(100)-oriented Si0.5Ge0.5 (2×1 reconstruction, starting termination of one H per dimer atom, subsequent HCl uptake of 0.8 nm⁻²), recoil ejection of H from the surface, kick along the outward normal to the H atom, which has 1 H-Ge bond to the surface and lies 0.41 Å below the highest atom, 1.22 nm² cell at 0 K, one trajectory after a recoil of 3.327 eV by r2SCAN molecular dynamics → maximum attractive force on the departing H atom 2.68 eV/Å, height gained by the hydrogen atom at the force maximum 0.53 Å, polar emission angle as the H comes clear of the surface 26 deg, in-plane kinetic energy of H on leaving the surface 0.04 eV, slab kinetic energy as the H atom clears the surface 0.02 eV, maximum atomic displacement in the slab as the H atom clears the surface 0.03 Å